Computed values

## insertion ZnCl₂(g) + SiCl₂(g) → Zn(SiCl₃)Cl(g)
ωB97X-D3(BJ) results
partial charge on the product's zinc atom (Hirshfeld scheme): 0.45 e
partial charge on the product's silicon atom (Hirshfeld scheme): 0.19 e